Crystal  Space group  Method  Remark  Result
Cs₂NaUBr₆  Fm3̄m, no. 225  hybrid DFT (HSE06)  -  calculated band gap 2.95 eV
SrLaNi2Ge4  Amm2  DFT (r2SCAN)  -  interband ε2 (0.5 eV) 47; interband ε2 (0.75 eV) 33; interband ε2 (1 eV) 21; interband ε2 (1.25 eV) 17; interband ε2 (1.5 eV) 15; interband ε2 (2 eV) 13
BaMgPt₂Zn  I4̄m2, no. 119  DFT (r2SCAN)  metallic, and in good metals electrons carry most of the heat  electronic thermal conductivity by Wiedemann Franz at 300 K 41 W/(m K); bulk over shear modulus 2.76; longitudinal sound speed 3.52 km/s; transverse sound speed 1.74 km/s; mean sound speed 1.95 km/s; Debye temperature 209 K; minimum lattice thermal conductivity 0.50 W/(m K)
HgAs  R3̄m, no. 166  r2SCAN+SOC  -  valence spin splitting 0.00 meV; valence spin splitting coefficient α 0.00 eV Å; conduction spin splitting 0.00 meV; conduction spin splitting coefficient α 0.00 eV Å
TiV₂Pt₉  P4/mmm, no. 123  DFT (r2SCAN)  -  magnetisation 0.20 T; spin polarisation at Fermi level 51 %
EuSc₃(BO₃)₄  C2/c, no. 15  r2SCAN shifted to the HSE06 gap  -  refractive index at long wavelengths 1.84; electronic permittivity 3.38; refractive index at 589 nm 1.95; birefringence at long wavelengths 0.145; birefringence at 589 nm 0.262; onset of direct absorption at 1 per μm 2.52 eV
Ba₂MgZn₃Ga₄  P4̄m2, no. 115  DFT (r2SCAN)  -  width of hyperbolic range 0.00 eV; mean interband ε2 from 800 to 2500 nm 25
Y₂Cu₄InGa₃  P4̄m2, no. 115  DFT (r2SCAN)  -  states at the Fermi level per eV per atom of its element (Y 4d) 0.82; states at the Fermi level per eV per atom of its element (Cu 3d) 0.12; states at the Fermi level per eV per atom of its element (In 5s) 0.033; states at the Fermi level per eV per atom of its element (In 5p) 0.31; states at the Fermi level per eV per atom of its element (Ga 4s) 0.032; states at the Fermi level per eV per atom of its element (Ga 4p) 0.45
LaYF₆  P4₂/m, no. 84  DFT (r2SCAN)  -  energy above hull 92 meV/atom; cohesive energy 6.07 eV/atom; density 4.87 g/cm³
Y₂Pt₄SnSi₃  P4̄m2, no. 115  DFT (r2SCAN)  -  permittivity at 633 nm (ε1) 3.9; permittivity at 633 nm (ε2) 16
LiAgSnCl₄  Imma, no. 74  r2SCAN+rVV10 shifted to the HSE06 gap  -  refractive index at 589 nm (along a) 2.04; refractive index at 589 nm (along b) 2.05; refractive index at 589 nm (along c) 2.05
ScTi₂Al₅  I4/mmm, no. 139  DFT (r2SCAN)  -  states at the Fermi level per eV per atom of its element (Sc 3d) 0.56; states at the Fermi level per eV per atom of its element (Ti 3d) 1.29; states at the Fermi level per eV per atom of its element (Al 3p) 0.18
CsNpTeSe  R3m, no. 160  r2SCAN+rVV10  -  field gradient Vzz (Cs) -10.9 ×10²¹ V/m²; field gradient's asymmetry (Cs) 0.01; quadrupole coupling size (Cs) 0.907 MHz; highest NQR line (Cs) 0.194 MHz; field gradient Vzz (Te) 2.47 ×10²¹ V/m²; field gradient's asymmetry (Te) 0.43
C7H14Br2O3  Pmn21  r2SCAN+rVV10  -  electron density of states mass 4.3 m_e; effective density of conduction states at 300 K 2.3e+20 per cm³; distance to the next conduction band 0.00 eV; hole mass 2.2 m_e; hole density of states mass 7.7 m_e; effective density of valence states at 300 K 5.3e+20 per cm³
RbPuCl₅  C2/c, no. 15  r2SCAN+rVV10  -  electron density of states mass 14 m_e; effective density of conduction states at 300 K 1.2e+21 per cm³; distance to the next conduction band of its spin 0.00 eV; distance to the conduction bottom of the other spin 1.02 eV; hole mass 4.4 m_e; hole density of states mass 2.6 m_e
Ca2PdCu2  Immm  DFT (r2SCAN)  -  formation energy -0.33 eV/atom